First-principles data

Formula & Space group & Case & Functional & Volume [Å³ per atom] \\
\hline
CaPdSi & P4/nmm & - & HSE06 & 20.6 \\
Li2PbGeS4 & I-42m & -2.4% uniaxial deformation along [001] & LDA & 19.6 \\